Computed values

crystal; symmetry; theory; remark; highest Γ-point phonon frequency [cm⁻¹]
Ba5Al6; No. 187; PET-OMat-S (machine-learned potential); without LO-TO splitting; 315